Simulation summary

According to r²SCAN+U, Co3MnF12 (C2/c) has a site magnetic moment (max.) of 3.24 Bohr magnetons, a magnetisation μ0M of 0.00 T and an E(lowest non-FM order) − E(FM) of -114 meV per magnetic atom.
At the r2SCAN level, RbAgSnBi2 (I-4m2) shows a theoretical density of 7.13 g/cm3, a formation energy with respect to competing phases of 69 meV per atom, an atomization energy per atom of 2.44 eV atom⁻¹ and a total density of states (TDOS) at EF of 0.13 per eV per atom.
At the HSE06, on r²SCAN's cells level, YCuZnAs2 (P3m1) shows a pressure coefficient of the HSE06 band gap of -27.0 meV per GPa and a derivative of the HSE06 energy gap with respect to ln V of 2.35 eV.
At the r2SCAN level, Cu3O2(BO3) (P21/c) shows a net magnetic moment μ of 0.00 μ_B/atom.
At the r2SCAN level, LiCo4Mn5Si10N20 (I-4) shows a site magnetic moment (max.) of 3.68 Bohr magnetons, a magnetisation μ0M of 0.34 T, an unsigned degree of spin polarisation at EF of 100 % and an E(lowest non-FM order) − E(FM) of -270 meV per magnetic atom.
According to r²SCAN+rVV10, Sr2HgPb (Fm-3m) has a net magnetic moment μ of 0.00 μ_B/atom.
According to r2SCAN, Fe2CoPd (Fm-3m) has a volume of 12.8 Å^3/atom.
According to r²SCAN+rVV10, the (10-11) surface of BaCl2 (P-62m) has an E_surf of 0.46 J m⁻².
According to r2SCAN, ScMo3Mn2Ru6Ga4 (R-3m) has a shear elastic modulus of 88 GPa and an elastic modulus of 232 GPa.
At the HSE06 level, K3RuO3 (P42/mnm) shows a calculated lowest direct bandgap of 3.11 eV.
According to r2SCAN, Ta2RuAu (P4/nmm) has a theoretical density of 16.34 g/cm3.
According to r²SCAN+DMFT at 600 K with a fixed double counting, paramagnetic, Ti2Mn3CoGa2 (Pn-3m) (double counting: fixed, bands: r2scan, kelvin: 600) has a paramagnetic DMFT band gap of 0.0 eV, a largest long-lived local moment of the paramagnet along a single axis from dynamical mean-field theory of 1.36 Bohr magnetons and a maximum instantaneous local moment along a single axis (DMFT) of 2.35 Bohr magnetons.
At the r2SCAN level, Y2VMnC3 (Cm) shows a site magnetic moment (max.) of 2.61 Bohr magnetons, a magnetisation μ0M of 0.00 T, an unsigned degree of spin polarisation at EF of 0.00 % and an E(lowest non-FM order) − E(FM) of -57.6 meV per magnetic atom.
According to PBEsol+DMFT at 600 K with a fixed double counting, Fe2NiPdAl4 (R-3m) (double counting: fixed, bands: pbesol, kelvin: 600) has a smaller of the magnetic-ion shares of the valence and conduction band edge states in DMFT, taken as 0 when no gap exists or a wide band sets it of 0.00 %.
According to r2SCAN, the (100) surface plane of Cs2NiAs2 (Cmcm) (non-spin-polarized) has an E_surf of 0.32 J m⁻².
At the r2SCAN level, the (105) surface plane of LaNdAcMnPO3Te (P4/nmm) shows an E_surf of 0.76 J m⁻².
At the r²SCAN+U+rVV10 level, Li7MgMn6S7Br7 (P3) shows a theoretical density of 3.03 g/cm3 and a formation energy with respect to competing phases of 68 meV per atom.
According to r2SCAN, the (10-11) surface plane of V2P (P-62m) has an E_surf of 2.29 J m⁻².
At the r2SCAN level, Li2RuNbO6 (Pc) shows a site magnetic moment (max.) of 1.31 Bohr magnetons, a magnetisation μ0M of 0.00 T and an E(lowest non-FM order) − E(FM) of -135 meV per magnetic atom.
At the r2SCAN level, MnCu3Al4 (R-3m) shows a formation energy per atom of -0.17 eV atom⁻¹.
According to r²SCAN+rVV10, CaAlC2 (P2_1/m) has a calculated energy band gap of 0.08 eV.
According to r2SCAN, Fe2ZrO5 (C2/c) has a net magnetic moment μ of 0.00 μ_B/atom.
According to r2SCAN, GdCu2AlCr8S16 (P-4m2) has a net magnetic moment μ of 0.00 μ_B/atom.
According to r²SCAN+rVV10, In3F5 (Pm) has a shear elastic modulus of 21 GPa and an elastic modulus of 56 GPa.
According to r²SCAN+U+rVV10, Fe7Si3O10(OH)8 (P1) has a formation energy per atom of -1.80 eV atom⁻¹.
At the r2SCAN level, La2Pd17 (R-3m) shows a net magnetic moment μ of 0.00 μ_B/atom.
According to the RPA on the bulk modulus (on r²SCAN's orbitals), Th2PTe (R-3m) has a RPA bulk modulus of 87 GPa.
At the r²SCAN+U level, Cs3Cu5Mg3F24 (Cm) shows an incompressibility of 61 GPa.
At the r²SCAN+rVV10 level, Bi3O2SeSCl (P4/nmm) shows a net magnetic moment μ of 0.00 μ_B/atom.
At the r2SCAN level, Ta2S5 (C2/m) shows a formation energy per atom of -1.05 eV atom⁻¹.
At the the learned potential PET-MAD, at its own relaxed structure and not DFT's level, SrIr2S4 (P2/c) shows a volume after relaxation with a machine learning potential of 21.20 Å^3/atom, a formation energy ΔEf with structures relaxed and evaluated by a machine-learned interatomic potential of -0.989 eV atom⁻¹ and a MLIP energy above competing phases (MLIP-relaxed structures) of 89 meV per atom.
According to r2SCAN, Y4V5Ni3 (R-3m) has a volume of 18.2 Å^3/atom.